Q: What does GGA-PBEsol give for tetragonal Cd$_3$SeTe$_2$ [I$\bar{4}$m2] (uniaxially strained by -2.4% along [100])?
A: The hole mass (harmonic mean over directions) is 0.112 m_e, the energy relative to the unstrained cell is 2.620 meV/atom and the uniaxial stress, positive in tension is -1.024 GPa.

Q: What does mBJ give for xanthoconite (silver thioarsenite) (remark: doubtful)?
A: The hole mass (harmonic mean over directions) is 1.266 m_e.

Q: What does GGA-PBEsol give for monoclinic magnesium zinc oxide (MgZnO$_2$) [Cm] ((100) biaxial strain, ε$_∥$ = +2%, ε$_⊥$ = 0)?
A: The hole mass (harmonic mean over directions) is 0.946 m_e, the energy relative to the unstrained cell is 8.630 meV/atom and the mean in-plane stress, positive in tension is 5.622 GPa.

Task: estimate the WC result for tetragonal BaGeK$_2$O$_4$ [I$\bar{4}$] (at a pressure of 12 GPa).
Answer: hole mass (harmonic mean over directions) 1.737 m_e